Hf0.5Zr0.5O2 in the tetragonal P42/nmc structure with Gd replacing 12.5% of the cations, charge-balanced by vacancies on 3.12% of the O sites (epitaxially strained to the (111) plane of the polar phase at -2% biaxial strain, in its own lowest-energy orientation, single Hf14Zr14Gd4O62 SQS) was studied in r2SCAN+rVV10 (remark: the tetragonal cell is distorted, and is tetragonal only on average; nearer to cubic than to tetragonal), where its Born effective charge Z* of Gd (average) equals 4.07 e, its Born effective charge Z* of Hf (average) equals 5.25 e, its Born effective charge Z* of Zr (average) equals 5.35 e and its Born effective charge Z* of O (average) equals -2.66 e. Within r2SCAN+rVV10, vacancy-compensated Gd-doped HfO2 (monoclinic, P21/c) with 6.25% Gd on cation sites and 1.56% vacancies on O sites (epitaxially strained to the (001) plane of the polar phase at +2% biaxial strain, in its own lowest-energy orientation, single Hf30Gd2O63 SQS) is found to have a Born effective charge Z* of Gd (average) of 3.94 e, a Born effective charge Z* of Hf (average) of 5.11 e and a Born effective charge Z* of O (average) of -2.56 e. Within r2SCAN+rVV10, Hf0.5Zr0.5O2 in the tetragonal P42/nmc structure with Gd replacing 6.25% of the cations, charge-balanced by vacancies on 1.56% of the O sites (epitaxially strained to the (001) plane of the polar phase at -1% biaxial strain, in its own lowest-energy orientation, single Hf15Zr15Gd2O63 SQS) (remark: the tetragonal cell is distorted, and is tetragonal only on average) is found to have a Born effective charge Z* of Gd (average) of 4.03 e, a Born effective charge Z* of Hf (average) of 5.20 e, a Born effective charge Z* of Zr (average) of 5.36 e and a Born effective charge Z* of O (average) of -2.64 e.